Compound & Symmetry & Functional & Remark & Relative total energy (P3121 phase taken as zero) [meV per atom] \\
\hline
selenium & R-3 & PBEsol+D3 & doubtful: it includes the strain energy of another functional's geometry & 59.12 \\